{"compound": "initially clean NiAl(110) after adsorption of 13.0 S atoms per nm²", "system": "0.92 nm² supercell", "method": "r2SCAN+rVV10", "remark": "a rebuilt layer, which a real surface needn't reach; from a provisional projection; r2SCAN+rVV10's magnetism here may be an artefact", "mean ICOHP of the intact back bonds to Al before the modification (surface Ni bonded to 1 S of the added atoms) [eV]": -1.33, "mean ICOHP of the intact back bonds to Al after the modification (surface Ni bonded to 1 S of the added atoms) [eV]": -1.31}
{"compound": "N-adsorbed Al(100) (θ = 18.9 N/nm², initially adsorbate-free surface)", "system": "1.27 nm² supercell", "method": "r2SCAN+rVV10", "remark": "a rebuilt layer, which a real surface needn't reach; from a provisional projection", "mean ICOHP of the intact back bonds to Al before the modification (lifted surface Al bonded to 4 N of the added atoms) [eV]": -1.78, "mean ICOHP of the intact back bonds to Al after the modification (lifted surface Al bonded to 4 N of the added atoms) [eV]": -0.64}